As measured, Pd (Fm-3m) has a plasma energy of 6.5 eV (crystalline, Drude fit). At the DFT (r2SCAN) level, Pd (Fm-3m, No. 225) shows a Drude plasma energy (mean over directions) of 7.109 eV and a resistivity times mean free path, ρλ (mean over directions) of 4.574 10⁻¹⁶ Ω m².